{"compound": "ordered AgIn0.5Ga0.5S2 (110)", "space_group": "I-4", "system": "AgGaS2-terminated, with S beneath, from the bulk band edges", "method": "DFT (r2SCAN)", "E_vac − E_VBM [eV]": 6.05}
{"compound": "ThOSe", "space_group": "P4/nmm", "system": "yttrium substitutional on thorium", "method": "DD-RSH-CAM", "(-/0) acceptor level above the valence band [eV]": 0.01, "(-/0) acceptor level below the conduction band [eV]": 1.76}
{"compound": "Li2SrGeS4", "space_group": "I-42m", "system": "hydrogen at an interstitial site", "method": "r²SCAN with HSE06 band edges", "(-/+) transition level above the valence band [eV]": 2.15, "(-/+) transition level below the conduction band [eV]": 1.09}
{"compound": "Ag2SbBS4 (100)", "space_group": "Pmn21", "system": "terminated by a half-occupied layer of Ag, with S, SbBS2, S, 2 Ag and S beneath, from the bulk band edges", "method": "DFT (r2SCAN)", "conduction band minimum below the vacuum level [eV]": 4.64}